Calculated properties

Crystal	System	Theory	Remark	Zero-point vibrational energy (ZPVE) [eV]
gaseous CoCp(CO)(NMe3)⁻	doublet, in loosely held pieces, anion of: carbonyl(cyclopentadienyl)(trimethylamine)cobalt	ωB97X-D3(BJ)	-	5.766
gaseous YCl3(PMe3)⁺	doublet, cation of: trichloro(trimethylphosphine)yttrium	ωB97X-D3(BJ)	-	3.212
gaseous Cr(CO)5(NH3)⁻	doublet, in loosely held pieces, anion of: amminepentacarbonylchromium	ωB97X-D3(BJ)	-	2.094
gaseous Se(OH)(OtBu)	name: (tert-butoxo)(hydroxo)selenium	ωB97X-D3(BJ)	-	3.840
gaseous MnEt(CO)5⁺	doublet, cation of: pentacarbonyl(ethyl)manganese	ωB97X-D3(BJ)	-	2.899
gaseous BMe3(SMe2)	name: (dimethyl sulfide)trimethylboron	ωB97X-D3(BJ)	-	5.274
gaseous Cr(CO)4(OH2)⁺	quartet, cation of: aquatetracarbonylchromium	ωB97X-D3(BJ)	a ground state's spin is unsure	1.515
gaseous V(NtBu)Cl3⁻	doublet, anion of: (tert-butylimido)trichlorovanadium	ωB97X-D3(BJ)	-	3.551
gaseous PtF(acac)⁺	doublet, cation of: (acetylacetonato)fluoroplatinum	ωB97X-D3(BJ)	-	3.159